Simulation summary

## ScTiCo2 [Cmmm]
GGA-PBEsol results
volume: 13.7 Å³ per atom

## CoPdPt$_{2}$N [P4/mmm], lattice fixed to that of CoPdNi$_{2}$N
r2SCAN+SOC results
magnetic moment: 0.43 μB per atom

## Sc$_{3}$RuLiAg [I4/mmm]
PET-OMat-S (machine-learned potential) results
shear modulus (Hill average): 30.43 GPa
Young's modulus (Hill average): 79.43 GPa
highest zone-centre vibration of the computed cell: 352.8 cm⁻¹
energy of mixing from Sc3RuAg2 and Sc3RuLi2 in the P4/mmm structure: -24.67 meV/atom
Poisson's ratio (Hill average): 0.305
longitudinal speed of sound in a polycrystal: 4.617 km/s

## Sr2ZnBiAs [Cmc21]
r²SCAN results
lowest optical phonon at the zone centre (negative if imaginary): 44.98 cm⁻¹
mean lattice thermal conductivity at 300 K: 1.374 W/(m K)
mean lattice thermal conductivity at 300 K with a single isotope of each element: 1.380 W/(m K)

## Hf$_{2}$O [P$\bar{3}$m1]
PET-OMAD-S (machine-learned potential) results
remark: without LO-TO splitting
highest zone-center phonon: 431 cm⁻¹

## W$_{2}$GeP [P4mm]
r²SCAN results
volume: 14.5 Å³ per atom

## MgTe [R-3m], -0.5% biaxial strain in the (0001) plane
MACE-MPA-0+D3(BJ) (machine-learned potential) results
remark: without LO-TO splitting
highest zone-center phonon: 261 cm⁻¹

## RbSrCaO6I [R3], at 5 GPa
rev-vdW-DF2 results
calculated band gap: 1.81 eV

## SrLaGa$_{4}$ [I$\bar{4}$m2]
vdW-DF2 results
density of states within about 0.2 eV of the Fermi level: 0.813 states/eV per atom

## Bi$_{2}$S$_{2}$Te [I4/mmm]
r²SCAN results
formation energy: -0.18 eV per atom

## ordered In$_{0.25}$Ga$_{0.5}$Al$_{0.25}$As [Pmm2]
SOGGA results
calculated band gap: 0.52 eV

## Zr$_{2}$WTiSi$_{4}$ [Pm]
GGA-PBEsol results
lowest optical phonon at the zone centre (negative if imaginary): 112.2 cm⁻¹